{"compound": "H_i near the a-Al2O3/a-InGaZn4O7 interface", "system": "2.2 Å inside a-InGaZn4O7 from interface 1, coordinated by 1 O (q = +1) or 2 Ga (q = -1)", "method": "HSE06 hybrid DFT", "remark": "one site in one model; a metastable level; the glass itself may hold the carrier; this method missed its lab check", "(0/-1) charge transition level above the VBM of amorphous InGaZn4O7 [eV]": 1.59, "EC − Et (0/-1, a-InGaZn4O7) [eV]": 0.88, "(0/-1) charge transition level above the VBM of amorphous Al2O3 [eV]": 1.38, "EC − Et (0/-1, a-Al2O3) [eV]": 4.05}
{"compound": "an O vacancy near the interface of amorphous HfO2 on amorphous InGaZn4O7", "system": "4.0 Å into the amorphous InGaZn4O7 from interface 1, at a site bonded to 1 In + 3 Zn", "method": "HISS", "remark": "one site in one model; one charge is only metastable; the glass itself may hold the carrier; a nearby site is lower; a lower state of another sort isn't counted; not converged with the cell's size; a lower structure may be missing; the same calculation in HSE06 missed its lab check", "(+2/+1) charge transition level above the VBM of amorphous InGaZn4O7 [eV]": 3.52}